Crystal, Symmetry, Method, Remark, Calculated smallest direct gap [eV]
Sb2Se2Te, "R-3m, rhombohedral", PBEsol+D3(BJ), doubtful: the gap is so narrow that the bands may be crossed or inverted, 0.085